{"compound": "CuAgSc2S3Te", "space_group": "Cm", "method": "DFT (PBEsol)", "formation energy per atom [eV atom⁻¹]": -1.0}
{"compound": "AuGeInSe₄", "space_group": "No. 82", "method": "PET-OMat-S (machine-learned potential)", "formation energy per atom [eV atom⁻¹]": -0.3}
{"compound": "Al₂Cu₃Ta", "space_group": "No. 194", "method": "SOGGA11", "formation energy per atom [eV atom⁻¹]": -0.1}
{"compound": "AgAlGaLiS₄", "space_group": "No. 82", "method": "DFT (PBEsol)", "formation energy per atom [eV atom⁻¹]": -0.9}